Calculated properties

We ran RPBE on r²SCAN geometries on 1/2[11-1](112) slip in rhodium aluminide (No. 221) (remark: not checked against measurements) and found that its generalised stacking fault energy at complete slip, with relaxation restricted to the normal direction is 1356 mJ/m².